{"formula": "interstitial N at the coincidence interface of Al3Sc(111) with N-terminated TiN(111)", "case": "one solute atom per 0.87 nm², matched at 1:4 surface cells, rotated by 0°, TiN strained by -3.4% and -3.4%", "xc": "RPBE", "remark": "the same calculation in r2SCAN missed its lab check; an idealized interface, with no sites tried inside the TiN; the conductor would break within itself first", "Rice-Wang change in the work of separation per solute atom (negative if embrittling) (solute on the Al3Sc fracture surface) [eV]": -0.55}
{"formula": "Re segregated to the coincidence interface between Mo(110) and body-centered cubic Ta(110)", "case": "one solute atom per 0.63 nm², matched at 9:8 surface cells, rotated by 19.5°, Ta strained by 1.1% and 1.1%", "xc": "DFT (PBEsol)", "remark": "the same calculation in r2SCAN missed its lab check; an idealized interface, with no sites tried inside the Ta; an atom of the conductor has entered the other material", "Rice-Wang change in the work of separation per solute atom (negative if embrittling) (solute on the Ta fracture surface) [eV]": 0.40}
{"formula": "interstitial C at the Σ3 (111)[1-10] symmetric tilt grain boundary in CsCl-type RuAl", "case": "one solute atom per 0.62 nm²", "xc": "RPBE", "remark": "not checked against measurements; the fracture surfaces are metastable", "Rice-Wang change in the work of separation per solute atom (negative if embrittling) (solute at its most stable site on either fracture surface) [eV]": -2.09}
{"formula": "Ru segregated at the Σ5 (310)[001] symmetric tilt grain boundary in bcc Mo", "case": "one solute atom per 0.78 nm²", "xc": "RPBE", "remark": "only its sign in r2SCAN was checked against measurements", "Rice-Wang change in the work of separation per solute atom (negative if embrittling) (solute at its most stable site on either fracture surface) [eV]": -0.28}
{"formula": "Mg_Al at the Σ5 (310)[001] STGB of CsCl-type NiAl", "case": "one solute atom per 0.78 nm²", "xc": "r2SCAN meta-GGA", "remark": "not checked against measurements; the host has moments that may be an artifact", "Rice-Wang change in the work of separation per solute atom (negative if embrittling) (solute left where the cleavage finds it) [eV]": -0.01, "change in the work of separation per area (solute left where the cleavage finds it) [J/m²]": 0.00, "free-surface segregation energy from a substitutional site in bulk NiAl (negative if bound) (solute left where the cleavage finds it) [eV]": -0.40}
{"formula": "N at the Σ9 (111)/(1̄1̄5) asymmetric [11̄0] tilt boundary of an fcc Cu bicrystal", "case": "one solute atom per 1.00 nm²", "xc": "DFT (PBEsol)", "remark": "only its sign in r2SCAN was checked against measurements", "Rice-Wang change in the work of separation per solute atom (negative if embrittling) (solute left where the cleavage finds it) [eV]": -0.21}
{"formula": "N at the Σ7 (21-30)[0001] symmetric tilt grain boundary in hcp Ru", "case": "one solute atom per 0.61 nm²", "xc": "r2SCAN meta-GGA", "remark": "only its sign was checked against measurements; a lower, rearranged form isn't counted; the host has moments that may be an artifact", "Rice-Wang change in the work of separation per solute atom (negative if embrittling) (solute left where the cleavage finds it) [eV]": -0.55, "change in the work of separation per area (solute left where the cleavage finds it) [J/m²]": -0.14}
{"formula": "P substituting for Si at the (131) twin boundary in C54 TiSi2", "case": "one solute atom per 0.73 nm², with a the shortest axis and c the longest", "xc": "DFT (PBEsol)", "remark": "not checked against measurements", "Rice-Wang change in the work of separation per solute atom (negative if embrittling) (solute at its most stable site on either fracture surface) [eV]": -0.31}
{"formula": "fcc Rh symmetric tilt Σ5 (210)/[001] GB with Ru solute", "case": "one solute atom per 0.81 nm²", "xc": "r2SCAN meta-GGA", "remark": "only its sign was checked against measurements; the host has moments that may be an artifact", "Rice-Wang change in the work of separation per solute atom (negative if embrittling) (solute left where the cleavage finds it) [eV]": 0.28, "change in the work of separation per area (solute left where the cleavage finds it) [J/m²]": 0.06}
{"formula": "H at the Rh(111)/TiN(111) coincidence interface with N-terminated TiN", "case": "one solute atom per 1.00 nm², matched at 16:13 surface cells, rotated by 13.9°, TiN strained by -0.4% and -0.4%", "xc": "r2SCAN meta-GGA", "remark": "this method missed its lab check; an idealized interface, with no sites tried inside the TiN; the host has moments that may be an artifact", "Rice-Wang change in the work of separation per solute atom (negative if embrittling) (solute on the TiN fracture surface) [eV]": -1.52, "change in the work of separation per area (solute on the TiN fracture surface) [J/m²]": -0.24}
{"formula": "substitutional Cl on Sc sites at the Al₃Sc(111)/TaN(0001) interface (WC-type TaN, Ta-terminated)", "case": "one solute atom per 0.87 nm², matched at 1:4 surface cells, rotated by 0°, TaN strained by -1.6% and -1.6%", "xc": "DFT (PBEsol)", "remark": "the same calculation in r2SCAN missed its lab check; an idealized interface, with no sites tried inside the TaN; the conductor would break within itself first", "Rice-Wang change in the work of separation per solute atom (negative if embrittling) (solute on the Al3Sc fracture surface) [eV]": -1.68}
{"formula": "interstitial O at the coincidence interface of tetragonal WSi2(110) with Ta-terminated WC-type TaN(0001)", "case": "one solute atom per 0.71 nm², matched at 4:9 surface cells, rotated by 0.2°, TaN strained by 3.1% and 2.3%", "xc": "RPBE", "remark": "the same calculation in r2SCAN missed its lab check; an idealized interface, with no sites tried inside the TaN; the conductor would break within itself first", "Rice-Wang change in the work of separation per solute atom (negative if embrittling) (solute on the WSi2 fracture surface) [eV]": -0.75}
{"formula": "substitutional P on the Al site at the Al₃Sc(111)/Ru(0001) coincidence interface", "case": "one solute atom per 0.87 nm², matched at 3:13 surface cells, rotated by 16.1°, Ru strained by 2.7% and 2.7%", "xc": "DFT (PBEsol)", "remark": "the same calculation in r2SCAN missed its lab check; an idealized interface, with no sites tried inside the Ru; the conductor would break within itself first", "Rice-Wang change in the work of separation per solute atom (negative if embrittling) (solute on the Al3Sc fracture surface) [eV]": -0.38}
{"formula": "Co replacing Mo at the (112)[11̄0] STGB in C11b MoSi₂", "case": "one solute atom per 0.82 nm²", "xc": "r2SCAN meta-GGA", "remark": "not checked against measurements", "Rice-Wang change in the work of separation per solute atom (negative if embrittling) (solute left where the cleavage finds it) [eV]": -1.40, "change in the work of separation per area (solute left where the cleavage finds it) [J/m²]": -0.27, "free-surface segregation energy from a substitutional site in bulk MoSi2 (negative if bound) (solute left where the cleavage finds it) [eV]": -1.97}
{"formula": "Cl at the Ir/α-Al₂O₃ coincidence phase boundary, (111) plane of Ir against the Al-terminated (0001) plane of α-Al₂O₃", "case": "one solute atom per 0.77 nm², matched at 3:1 surface cells, rotated by 30°, Al2O3 strained by -1.1% and -1.1%", "xc": "r2SCAN meta-GGA", "remark": "this method missed its lab check; an idealized interface, with no sites tried inside the Al2O3; the cell's two interfaces act on each other across the thin layer", "Rice-Wang change in the work of separation per solute atom (negative if embrittling) (solute on the Ir fracture surface) [eV]": -4.09, "change in the work of separation per area (solute on the Ir fracture surface) [J/m²]": -0.85}
{"formula": "interstitial O at the Σ11 (113)[11̄0] symmetric tilt grain boundary in fluorite NiSi₂", "case": "one solute atom per 0.72 nm²", "xc": "DFT (PBEsol)", "remark": "not checked against measurements", "Rice-Wang change in the work of separation per solute atom (negative if embrittling) (solute at its most stable site on either fracture surface) [eV]": -0.68}
{"formula": "cobalt atom replacing aluminum at the Σ3 [11̄0](111) symmetric tilt grain boundary in RhAl of CsCl type", "case": "one solute atom per 0.61 nm²", "xc": "RPBE", "remark": "not checked against measurements; the fracture surfaces are metastable", "Rice-Wang change in the work of separation per solute atom (negative if embrittling) (solute left where the cleavage finds it) [eV]": 0.36}
{"formula": "RuAl(110)/3C-SiC(111) CSL heterointerface (Si-terminated SiC) with interstitial C", "case": "one solute atom per 1.64 nm², matched at 13:20 surface cells, rotated by 16.1°, SiC strained by 0.8% and -1.3%", "xc": "RPBE", "remark": "the same calculation in r2SCAN missed its lab check; an idealized interface, with no sites tried inside the SiC", "Rice-Wang change in the work of separation per solute atom (negative if embrittling) (solute on the RuAl fracture surface) [eV]": -0.96}
{"formula": "Al replacing Si at the (112)[11̄0] STGB in C11b WSi₂", "case": "one solute atom per 0.82 nm²", "xc": "r2SCAN meta-GGA", "remark": "not checked against measurements", "Rice-Wang change in the work of separation per solute atom (negative if embrittling) (solute at its most stable site on either fracture surface) [eV]": 0.39, "change in the work of separation per area (solute at its most stable site on either fracture surface) [J/m²]": 0.08, "free-surface segregation energy from a substitutional site in bulk WSi2 (negative if bound) (solute at its most stable site on either fracture surface) [eV]": 0.29}
{"formula": "S substituting for W at the coincidence interface of tetragonal WSi2(110) with Si-terminated 3C-SiC(111)", "case": "one solute atom per 0.71 nm², matched at 4:9 surface cells, rotated by 0.2°, SiC strained by -1.7% and -2.5%", "xc": "r2SCAN meta-GGA", "remark": "this method missed its lab check; an idealized interface, with no sites tried inside the SiC; includes a transfer of charge that parted faces wouldn't have", "Rice-Wang change in the work of separation per solute atom (negative if embrittling) (solute on the SiC fracture surface) [eV]": -2.88, "change in the work of separation per area (solute on the SiC fracture surface) [J/m²]": -0.65}
{"formula": "Co at the coincidence interface of Cu(111) with two sheets of graphene", "case": "one solute atom per 0.66 nm², matched at 12:13 surface cells, rotated by 16.1°, graphene strained by -1.5% and -1.5%", "xc": "r2SCAN+rVV10", "remark": "the same calculation in r2SCAN missed its lab check; an idealized interface, with no sites tried inside the graphene", "Rice-Wang change in the work of separation per solute atom (negative if embrittling) (solute on the graphene fracture surface) [eV]": 3.60, "change in the work of separation per area (solute on the graphene fracture surface) [J/m²]": 0.88}
{"formula": "S substituting for Al at the Σ3 (111)[1-10] symmetric tilt grain boundary in CsCl-type IrAl", "case": "one solute atom per 0.62 nm²", "xc": "RPBE", "remark": "not checked against measurements; the fracture surfaces are metastable", "Rice-Wang change in the work of separation per solute atom (negative if embrittling) (solute at its most stable site on either fracture surface) [eV]": -2.80}
{"formula": "hcp Ti (112̄1)[11̄00] symmetric tilt grain boundary containing Cd", "case": "one solute atom per 0.74 nm²", "xc": "RPBE", "remark": "only its sign in r2SCAN was checked against measurements; the host has moments that may be an artifact", "Rice-Wang change in the work of separation per solute atom (negative if embrittling) (solute at its most stable site on either fracture surface) [eV]": -1.00}
{"formula": "F at the coincidence interface of Ir(111) with β-Si3N4(0001)", "case": "one solute atom per 1.60 nm², matched at 25:3 surface cells, rotated by 30°, Si3N4 strained by 3.2% and 3.2%", "xc": "DFT (PBEsol)", "remark": "the same calculation in r2SCAN missed its lab check; an idealized interface, with no sites tried inside the Si3N4; includes a transfer of charge that parted faces wouldn't have", "Rice-Wang change in the work of separation per solute atom (negative if embrittling) (solute on the Si3N4 fracture surface) [eV]": -2.22}